First-principles data

GGA-PBEsol run on orthorhombic Co2Pd2Ni3 (Imm2) finished: lowest optical phonon at the zone centre (negative if imaginary) = 79.88 cm⁻¹
GGA-PBEsol run on orthorhombic ordered Zr0.5Ti0.5AsTe (Imm2) finished: lowest optical phonon at the zone centre (negative if imaginary) = 105.2 cm⁻¹
GGA-PBEsol run on tetragonal Hf2MoRu (P4/mmm) finished: lowest optical phonon at the zone centre (negative if imaginary) = 97.39 cm⁻¹
r²SCAN run on HfCrFeAl (F-43m) finished: lowest optical phonon at the zone centre (negative if imaginary) = 216.7 cm⁻¹
GGA-PBEsol run on cubic RuFeIrSi (F-43m) finished: lowest optical phonon at the zone centre (negative if imaginary) = 186.9 cm⁻¹
GGA-PBEsol run on CuSn4 (P4/nbm) finished: lowest optical phonon at the zone centre (negative if imaginary) = 43.93 cm⁻¹
PET-OMAD-S (machine-learned potential) run on Ag2SnSe2Te (Cmc21) finished: lowest optical phonon at the zone centre (negative if imaginary) = 22.62 cm⁻¹
GGA-PBEsol run on monoclinic BaScCuSe3 (P2_1/m) finished: lowest optical phonon at the zone centre (negative if imaginary) = 49.05 cm⁻¹